Computed values

Q: What does LAK + Landauer transport give for N at the symmetric tilt GB in hcp Ru with boundary plane (11-23) and tilt axis [1-100] (interstitial site, solute coverage 3.63 atoms/nm²) (remark: the same calculation in r2SCAN missed its lab check on pure metals' clean boundaries; may not be converged)?
A: The solute contribution to the specific grain boundary resistance is -0.020 fΩ m², the RA product is 0.637 fΩ m², the average reflection probability R is 52.7 % and the specific Landauer conductance (per unit area) is 0.8270 ×10¹⁵ S/m².

Q: What does RPBE//rev-vdW-DF2 give for MoO2I adsorbed on Mo(110) precovered with 10.7 O per nm² (1.12 nm² cell) (remark: the same calculation in rev-vdW-DF2 missed its lab check on clean surfaces; the layer rearranges into a higher form than its reference, and a lower one may exist; the layer has a lower arrangement that the search missed)?
A: The adsorbate binding energy (negative = attractive) is -2.10 eV.